Calculated properties

compound & symmetry & case & functional & remark & result \\
\hline
AlVO$_3$ & P2$_1$/m & (100) facet, 19.6 Å film & DFT-PBEsol & not the ground state & workfunction 4.60 eV \\
CuPdV$_2$ & P4/mmm & neutral vanadium monovacancy, 32-atom cell & DFT-HSE06 & - & near-Fermi-level density of states (DOS, window half-width ≈ 0.4 eV) 0.634 states/eV per atom \\
BiRbF$_6$ & R$\bar{3}$ & (11$\bar{2}$0) facet, 7.8 Å film & DFT-PBEsol & - & surface formation energy 0.07 J/m^2 \\
K$_2$HOBr & P2$_1$/m & (010) facet, 8.4 Å film & DFT-HSE06 & - & slab thickness d between the centres of the outermost atoms 7.723 Å; minimum atomic pair distance r$_{min}$ 0.958 Å \\
ordered InP$_{0.25}$Sb$_{0.75}$ & R3m & (11$\bar{2}$0) facet, 6.7 Å film & PET-OMAD-S (machine-learned potential) & - & surface formation energy 0.44 J/m^2 \\
Pt3Te2 & R32 & (0001) surface, 10.6 Å film & DFT-PBEsol & - & near-Fermi-level density of states (DOS, window half-width ≈ 0.2 eV) 0.514 states/eV per atom \\
Ni$_5$Co$_4$Fe$_3$ & P2/m & substitutional zinc impurity at the nickel site (site 1 of 3), 1 in 10 & DFT-PBEsol & - & energy of substitution 0.13 eV \\
Al$_2$NiRh & P4/mmm & substitutional platinum impurity at the rhodium site (next to 8 Al and 6 Ni), 8.33% Pt & DFT-r2SCAN & - & near-Fermi-level density of states (DOS, window half-width ≈ 0.4 eV) 0.480 states/eV per atom \\
Ni$_3$RhCa$_2$Sb$_4$ & C222 & substitutional palladium impurity at the nickel site (4-fold site), 1 in 9 & DFT-r2SCAN & - & unit-cell parameter c 10.13 Å; average of the 4 shortest interatomic distances from the doping site 2.726 Å; relative variation of the volume per atom 0.774 % \\
CaF2 & P-62m & neutral H interstitial, 27-atom cell & PBEsol+SOC & - & total spin magnetic moment of the cell 1 μ_B; largest local magnetic moment (spin contribution) 0.286 μ_B; max. abs. orbital moment on a single atom 0.001 μ_B \\
wurtzite CdSe & - & substitutional palladium impurity at the cadmium site, 1 in 18 & DFT-r2SCAN & - & energy of substitution 2.44 eV \\
BiIrTh & F$\bar{4}$3m & (110) facet, 4.8 Å film & DFT-HSE06 & - & electron affinity χ 2.86 eV \\